Simulation summary

optB86b-vdW gives a two-quintuple-layer α-In₂Se₃ slab (tetrahedral sides adjoining the van der Waals gap) during interlayer slip from AcBbA-BcCaB to AcBbA-CaAbC (sites lettered from the bottom, anions in capitals) (remark: not checked against measurements; a layer's own planes slip at some shifts, so it may keep its form only by symmetry) a lattice constant (fixed at the lone layer's) of 4.047 Å, a change in the electrostatic potential step (vacuum above minus below) of 20.6 mV and a switchable 2D polarization (half the magnitude of the change in the vertical dipole per area) of 0.091 pC/m. scalar-relativistic MP2 gives the copper–hafnium neutral-atom pair in isolation (lowest electronic state found, spin-unrestricted) (remark: less sure, as one determinant describes the pair poorly; unlike r2SCAN's) a net number of unpaired spins (2 Å apart) of 3. HSE06-D3(BJ)//r2SCAN+rVV10 with a ωB97M-V cluster correction gives the etch step (*O)SiF3 + SF4(g) → *OSF3 + SiF4(g) (SF4 breaking the last Si-O back bond; once the site has reacted with 2 HF) on α-cristobalite SiO2(101) with 4.9 single silanols per nm² (1.63 nm² cell) (remark: not checked against measurements; a better way to the gas may need less) a desorption energy of the gaseous product of 0.27 eV. r2SCAN meta-GGA gives an In atom (bonded to 5 O; 3.66 Å from the defect) at interstitial H (charge +1; as a hydroxyl; nearest metals Ga at 2.6 Å, In at 2.8 Å, Ga at 2.9 Å, Zn at 3.0 Å and Zn at 3.4 Å) in low-density a-InGaZnO₄ model with ρ = 4.75 g·cm⁻³ (remark: not checked against measurements; a learned potential made the glass; without the cell's charged background, about 0.2 eV higher per unit of positive charge; with the core hole its sign may differ) an initial-state In 1s binding-energy shift (relative to its element's mean in the defect-free film) of 0.03 eV and an initial-state In 1s binding-energy shift (relative to the same atom without the defect) of 0.12 eV. HSE06 hybrid DFT gives C on O's site next to F on O's site in monoclinic HfO2 (P21/c) (charge +2, spin 1/2, on the O site with 3 Hf at a mean 2.08 Å and the O site with 3 Hf at a mean 2.08 Å, about C1 symmetry, nucleus: O with 4 Hf at 2.09 to 2.23 Å, 2.68 Å from the atom with the most spin) an isotropic ¹⁷O hyperfine coupling a of -5.73 MHz, an axial ¹⁷O hyperfine coupling b (A∥ = a + 2b) of -2.10 MHz, a quadrupole coupling eQVzz/h of ¹⁷O of -0.91 MHz, a field-gradient asymmetry η of 0.42, a net spin on the atom (in its Voronoi cell) of 0.015 electrons and a net s spin on the atom (in its PAW sphere) of 0.001 electrons. r2SCAN+rVV10 gives a short-circuited IrAl/PbTiO₃/IrAl (001) heterostructure with Ir-terminated IrAl and with PbTiO₃ in the tetragonal P4mm phase (17 cation planes thick, ending in TiO2, CsCl-type IrAl strained to fit the film, abrupt single-domain model) (remark: not checked against measurements) a mean out-of-plane polar cation-anion offset in the bulk of 0.41 Å. scalar-relativistic r2SCAN gives an isolated pair of neutral Ar and Tc atoms (lowest electronic state found) an energy of the next electron configuration found above the lowest (2.6 Å apart) of 0.14 eV, an energy of the next electron configuration found above the lowest (2.8 Å apart) of 0.14 eV and an energy of the next electron configuration found above the lowest (3 Å apart) of 0.14 eV. r2SCAN+rVV10 predicts that P42/nmc tetragonal HfO₂:(Nb,N), Nb on 3.12% of cation sites, N on 1.56% of anion sites (stress-free, one quasi-random Hf31NbO63N cell) has a mean Born effective charge of Nb of 5.68 e, a mean Born effective charge of Hf of 5.30 e, a mean Born effective charge of O of -2.65 e and a mean Born effective charge of N of -3.06 e. RPBE//r2SCAN+rVV10 predicts that the reaction HCl(g) → HCl(surface, split or whole) on hydroxylated α-Al₂O₃(0001) with 15.3 bridging OH/nm², after adsorption of 5.8 HCl/nm² (1.37 nm² cell) (remark: not checked against measurements) has a mean reaction energy (from zero up to this coverage) of -0.22 eV and a mean reaction energy (from 4.4 per nm² up to this coverage) of -0.11 eV. r2SCAN meta-GGA predicts that Pca2₁ Hf₀.₅Zr₀.₅O₂ with 6.25% La on cation sites, compensated by vacancies on 1.56% of O sites (stress-free, one quasi-random Hf15Zr15La2O63 cell, uniform polarization reversal with the polar and spacer layers swapping roles) (remark: the same calculation in r2SCAN+rVV10 missed its lab check; real films switch at far lower fields) has an intrinsic coercive field from the path's steepest slope (forward) of 10.8 MV/cm and an intrinsic coercive field from the path's steepest slope (backward) of 5.2 MV/cm. rev-vdW-DF2 predicts that a substitutional Sn atom in the top layer of Pd(111) (remark: this method missed its lab check on pure metals) has a substitution energy (Sn taken from solid α-Sn, Pd returned to solid Pd) of -2.65 eV and a segregation energy (from the like site 4.5 Å deep, negative if this site is favored) of -0.43 eV. r2SCAN meta-GGA predicts that P-substituted 3C-SiC (F-43m, 1.56% of the Si sublattice, dopant concentration 7.6×10²⁰ cm⁻³) (periodic array of neutral dopants, at the undoped r2SCAN lattice, no spin-orbit coupling) (remark: the same calculation in HSE06 missed its lab check) has an optical effective mass (undoped host with as many electrons in rigid bands) of 0.343 m_e and a unscreened plasma energy (undoped host with as many electrons in rigid bands) of 1.74 eV. LAK on r2SCAN geometries gives a Ga atom (neighbours O at 1.85, 1.86, 1.87 and 1.91 Å; nearest metal Zn at 2.83 Å; 4.55 Å from the defect) at an O vacancy (charge +1; the missing O was bonded to 1 In, 1 Ga and 2 Zn; nearest metals Zn at 1.8 Å, Zn at 1.9 Å, Ga at 2.3 Å, In at 2.5 Å and Zn at 2.8 Å) in a-In–Ga–Zn–O with cation ratio In:Ga:Zn = 1:3:6 (remark: not checked against measurements; a learned potential made the glass; the isotropic part lacks core polarization; this form is never the stable one in HSE06) an isotropic ⁶⁹Ga hyperfine coupling of 44.8 MHz, a principal ⁶⁹Ga hyperfine value (smallest in size) of 42.8 MHz, a principal ⁶⁹Ga hyperfine value (middle in size) of 43.2 MHz and a principal ⁶⁹Ga hyperfine value (largest in size) of 48.4 MHz. r2SCAN+rVV10 gives AlMe2(OiPr) adsorbed on Ge(100)-(2×1), with one H on each dimer atom (coverage 0.78 per nm², reacted: its O on 1 Ge, its Al on 1 Ge, inserted into a surface bond, and in the surface 1 Ge-Ge bond opened) (remark: not checked against measurements; counts from the monomer, though the vapour can be largely dimers; other products may be lower) a reactive adsorption energy from the gas (negative if exothermic) of -0.72 eV. HSE06+rVV10 on r2SCAN+rVV10 geometries predicts that Cu on free-standing 1L h-BN with a V_B under +6% biaxial strain (tensile) (remark: not checked against measurements; leaving the opening costs more) has a barrier to pass through the sheet from where it lands of 0.19 eV. HSE06 hybrid DFT predicts that monoclinic (P21/c) HfO2 with Si on 3.12% of the cation sites (stress-free, one quasi-random Hf31SiO64 cell) has a mean static permittivity (at fixed strain) of 16.8, a lowest principal static permittivity (at fixed strain) of 14.3, a middle principal static permittivity (at fixed strain) of 17.1 and a highest principal static permittivity (at fixed strain) of 19.1.